{"compound": "Mg3SeTe2", "space_group": "P-3m1", "method": "HSE06@PBE", "calculated band gap E_g [eV]": 1.1}
{"compound": "MgAl2ZrO6", "space_group": "P4/mmm", "method": "HSE06@PBE", "calculated band gap E_g [eV]": 3.9}